r2SCAN+rVV10 + transition-state theory with a kT/h prefactor predicts that a Si dangling bond with two C back-bonds and one N back-bond near the nitridated SiO$_2$/4H-SiC(11$\bar{2}$0) interface (0.6 Å into the 4H-SiC from interface 1, total charge 0, reaction: Si• + H2O → Si-OH + H) (remark: one path at one site in one model; the bonds that change differ from those named; the reactants have a lower arrangement; not checked against measurements) has a log10 of the zero-point-energy-corrected forward reaction frequency in Hz (s⁻¹) at 125 °C of 7.0 and a log10 of the zero-point-energy-corrected forward reaction frequency in Hz (s⁻¹) at 400 °C of 9.6.
r2SCAN+rVV10 + transition-state theory with a kT/h prefactor predicts that a Si dangling bond (backed by three Si, a centre of the Pb family) near the interface of SiO$_2$ on (001)-oriented Si (structure model 2) (1.2 Å into the Si from interface 2, total charge 0, reaction: Si-H + NH3 → Si-NH2 + H2) (remark: one path at one site in one model; the bonds that change differ from those named; not checked against measurements) has a log10 of the zero-point-energy-corrected forward reaction frequency in Hz (s⁻¹) at 125 °C of -9.7 and a log10 of the zero-point-energy-corrected forward reaction frequency in Hz (s⁻¹) at 400 °C of -0.2.